According to optB88-vdW on rev-vdW-DF2 geometries, an ordered monolayer of the phosphonic acid C12H24F3O3P (R-PO(OH)2 → RPO3H* + H*, R = 12,12,12-trifluorododecyl, H* on a surface anion) on clean Cu<sub>2</sub>O(111) surface (2.15 molecules per nm², 2 per cell) (remark: not checked against measurements; a non-stoichiometric surface may be more stable; a proton has passed between the heads, so the equation gives their average form; includes a rearrangement of the surface) has a reaction energy per molecule (from the uncoated surface and the gas, negative if favourable) of -3.64 eV.
At the r2SCAN+rVV10 on rev-vdW-DF2 geometries level, an ordered monolayer of the thiol C12H10S (R-SH → RS* + ½ H2, R = biphenyl-4-yl) on clean Au(111) single-crystal surface (4.58 molecules per nm², 2 per cell) (remark: not checked against measurements; without the metal adatoms that real thiolates bind; without the herringbone reconstruction) shows a reaction energy per molecule (from the uncoated surface and the gas, negative if favourable) of -1.18 eV.
According to BEEF-vdW on rev-vdW-DF2 geometries, an ordered monolayer of the thiol C2H6S (R-SH → RS* + ½ H2, R = ethyl) on clean Co(0001) single-crystal surface (4.76 molecules per nm², 1 per cell) (remark: not checked against measurements) has a reaction energy per molecule (from the uncoated surface and the gas, negative if favourable) of -1.27 eV and a work function of the uncoated surface of 5.14 eV.
According to BEEF-vdW on rev-vdW-DF2 geometries, an ordered monolayer of the carboxylic acid C5H10O2 (R-COOH → RCOO* + H*, R = butyl, H* on a surface anion) on bare m-HfO<sub>2</sub>(001) surface (3.79 molecules per nm², 1 per cell) (remark: not checked against measurements; includes a rearrangement of the surface) has a reaction energy per molecule (from the uncoated surface and the gas, negative if favourable) of -1.87 eV.
At the BEEF-vdW on rev-vdW-DF2 geometries level, an ordered monolayer of the alcohol C18H38O (R-OH → RO* + H*, R = octadecyl, H* on a surface anion) on anatase-type TiO<sub>2</sub> with a clean exposed (101) plane (5.17 molecules per nm², 2 per cell) (remark: not checked against measurements; protons moved, so the layer isn't quite the equation's product) shows a reaction energy per molecule (from the uncoated surface and the gas, negative if favourable) of -1.74 eV.
According to r2SCAN+rVV10 on rev-vdW-DF2 geometries, an ordered monolayer of the alkyne C8H6 (Si-H* + R-C≡CH → Si-CH=CHR*, R = phenyl) on H-terminated Si(100)-(2×1) (one H per dimer atom) (3.38 molecules per nm², 2 per cell) (remark: not checked against measurements) has a reaction energy per molecule (from the uncoated surface and the gas, negative if favourable) of -2.54 eV.
According to r2SCAN+rVV10 on rev-vdW-DF2 geometries, an ordered monolayer of the thiol C8H18S (R-SH → RS* + H*, R = octyl, H* on a surface anion) on bare wurtzite ZnO(10-10) (2.98 molecules per nm², 1 per cell) (remark: not checked against measurements) has a reaction energy per molecule (from the uncoated surface and the gas, negative if favourable) of -2.67 eV.
According to optB88-vdW on rev-vdW-DF2 geometries, an ordered monolayer of the carboxylic acid C12H24O2 (R-COOH → RCOO* + ½ H2, R = undecyl) on clean W(110) single-crystal surface (4.72 molecules per nm², 1 per cell) (remark: not checked against measurements) has a reaction energy per molecule (from the uncoated surface and the gas, negative if favourable) of -3.47 eV.
According to r2SCAN+rVV10 on rev-vdW-DF2 geometries, an ordered monolayer of the thiol C2H6S (R-SH → RS* + ½ H2, R = ethyl) on clean Ru(0001) single-crystal surface (5.29 molecules per nm², 1 per cell) (remark: not checked against measurements) has a reaction energy per molecule (from the uncoated surface and the gas, negative if favourable) of -2.41 eV and a work function of the uncoated surface of 5.16 eV.
At the rev-vdW-DF2 level, an ordered monolayer of the phosphonic acid C10H6F17O3P (R-PO(OH)2 → RPO3H* + H*, R = 1H,1H,2H,2H-perfluorodecyl, H* on a surface anion) on Al<sub>2</sub>O<sub>3</sub>(0001) (α phase, clean surface) (3.41 molecules per nm², 2 per cell) (remark: not checked against measurements; protons moved, so the layer isn't quite the equation's product; includes a rearrangement of the surface) shows a reaction energy per molecule (from the uncoated surface and the gas, negative if favourable) of -4.11 eV and a reaction energy per area (from the uncoated surface and the gas, negative if favourable) of -14.0 eV/nm².
At the r2SCAN+rVV10 on rev-vdW-DF2 geometries level, an ordered monolayer of the phosphonic acid C18H39O3P (R-PO(OH)2 → RPO3* + H2, R = octadecyl) on clean Cu(111) single-crystal surface (5.21 molecules per nm², 2 per cell) (remark: not checked against measurements; includes a rearrangement of the surface) shows a reaction energy per molecule (from the uncoated surface and the gas, negative if favourable) of -2.17 eV.
According to r2SCAN+rVV10 on rev-vdW-DF2 geometries, an ordered monolayer of the alcohol C10H5F17O (R-OH → RO* + H*, R = 1H,1H,2H,2H-perfluorodecyl, H* on a surface anion) on bare m-WO<sub>3</sub>(001) surface (1.84 molecules per nm², 1 per cell) (remark: not checked against measurements; protons moved, so the layer isn't quite the equation's product) has a reaction energy per molecule (from the uncoated surface and the gas, negative if favourable) of -2.11 eV.